Computed values

crystal & symmetry & method & result \\
\hline
NpCCl & C2/m & r²SCAN+rVV10 & theoretical electronic band gap 0.37 eV \\
Ba-Ga-Sn compound BaGaSn & P6̄m2, No. 187 & DFT (r2SCAN) & reflectance at 450 nm 37 %; reflectance at 550 nm 46 %; reflectance at 633 nm 46 %; reflectance at 650 nm 44 % \\
InI (indium(I) iodide) & Cmcm, No. 63 & r²SCAN+rVV10 & average net Bader charge per In atom 0.60 e; average net Bader charge per I atom -0.60 e \\
cesium sodium protactinium sulfide CsNaPaS₃ & P2₁/m, No. 11 & r²SCAN+rVV10 & site-resolved magnetic moment (Pa) 0.90 Bohr magnetons \\
Ba-Sr-Ca compound Ba₃Sr₇Ca₂ & Cmmm, No. 65 & DFT (r2SCAN) & average net Bader charge per Ba atom 0.59 e; average net Bader charge per Sr atom -0.01 e; average net Bader charge per Ca atom -0.85 e \\
Ca-Y-Cu-Zn compound CaYCuZn & F4̄3m, No. 216 & DFT (r2SCAN) & reflectance at 450 nm 39 %; reflectance at 550 nm 33 %; reflectance at 633 nm 45 %; reflectance at 650 nm 50 % \\
Cr-Ni-Zn compound CrNi₁₄Zn & P4/mmm, No. 123 & DFT (r2SCAN) & V/N 10.8 Å3/atom \\
V-Pd-Au compound VPd₃Au₁₂ & P4/mmm, No. 123 & DFT (r2SCAN) & V/N 16.9 Å3/atom \\
Zr2CuC & Cmcm & DFT (r2SCAN) & average net Bader charge per Zr atom 1.62 e; average net Bader charge per Cu atom -1.06 e; average net Bader charge per C atom -2.17 e \\
rubidium iron telluride Rb₂FeTe₂ & Ibam, No. 72 & r²SCAN+rVV10 & conduction-band density-of-states effective mass 10 m_e; 300 K effective density of conduction-band states NC 8.2e+20 per cm³; ΔE to next CB (same spin) 0.00 eV; DOS effective mass m*_DOS (holes) 24 m_e; valence band effective density of states Nv at 300 K 2.9e+21 per cm³; spacing between the uppermost valence band and the next one of like spin 0.00 eV \\
lithium gallium chromium sulfide LiGaCr₄S₈ & F4̄3m, No. 216 & r²SCAN shifted to the HSE06 gap & static refractive index n(0) 2.78; clamped-ion dielectric permittivity ε(∞) 7.71; n(589 nm) 3.16; direct-transition absorption onset at α = 1 × 10⁴ cm⁻¹ 2.26 eV; theoretical onset–gap separation (E_onset − E_gap) 0.13 eV; direct-transition absorption onset at α = 10 × 10⁴ cm⁻¹ 2.66 eV \\
erbium cobalt silicide Er₂CoSi₂ & C2/m, No. 12 & DFT (r2SCAN) & unscreened intraband plasma energy 1.69 eV; smallest principal value of unscreened ħω_p 1.12 eV; lowest plasmon energy 16.38 eV; αs (opaque sample) 51 %; daylight transmission at 10 nm thickness 30 %; hyperbolic spectral bandwidth Δ(ħω) 0.00 eV \\
NpSe₄Br₆ & P1̄, No. 2 & r²SCAN+rVV10 & me* 1.30 m_e \\
SrHCl & P4/nmm & r²SCAN shifted to the HSE06 gap & static refractive index n(0) 1.81; clamped-ion dielectric permittivity ε(∞) 3.29; n(589 nm) 1.85; birefringence Δn at long wavelengths 0.000; birefringence (λ = 589 nm) 0.002; Abbe coefficient 35 \\
Ba-Zn-In compound BaZnIn₃ & I4̄m2, No. 119 & DFT (r2SCAN) & Ba 5p orbital occupancy per atom 6.0; band center ε_5p − EF of occupied Ba states -13.94 eV; Zn 3d orbital occupancy per atom 10; band center ε_3d − EF of occupied Zn states -7.32 eV; In 5s orbital occupancy per atom 1.2; band center ε_5s − EF of occupied In states -5.79 eV \\
LaY2AcSe4 & P2/m & r²SCAN+rVV10 & band center ε_5f − EF of occupied Ac states -3.67 eV; Se 4p orbital occupancy per atom 4.5; band center ε_4p − EF of occupied Se states -4.87 eV \\
potassium aluminum arsenide K₃AlAs₂ & P1̄, No. 2 & r²SCAN+rVV10 & ∂Eg/∂p 45.7 meV/GPa; theoretical band-gap deformation potential dE_g/d ln V -0.88 eV; theoretical aV (lowest direct gap) -0.88 eV; bulk modulus B 19.3 GPa \\
LaOI (lanthanum oxyiodide) & P4/nmm, No. 129 & r²SCAN+rVV10 & average net Bader charge per La atom 2.06 e; average net Bader charge per O atom -1.35 e; average net Bader charge per I atom -0.71 e \\
Tl₂CuI₂Cl₂ & I4/mmm, No. 139 & r²SCAN+rVV10 & Cu spin moment magnitude (with SOC) 0.46 Bohr magnetons; net μ_spin (SOC) 0.94 μB per formula unit \\
Sc2InB2 & Cmmm & DFT (r2SCAN) & density of states at the Fermi level 0.36 per eV per atom \\
yttrium cobalt silver carbide Y₂CoAgC & P4/mmm, No. 123 & DFT (r2SCAN) & dNN(Co–C) 1.82 Å; dNN(Y–C) 2.51 Å; dNN(Y–Ag) 3.10 Å \\
PtZn5 & Cmmm & DFT (r2SCAN) & density of states at the Fermi level 0.24 per eV per atom \\
LiPb2InO6 & R3 & DFT (r2SCAN) & me* 0.27 m_e \\
indium zirconium telluride InZr₄Te₈ & R3̄m, No. 166 & r²SCAN+rVV10 & density of states at the Fermi level 0.35 per eV per atom \\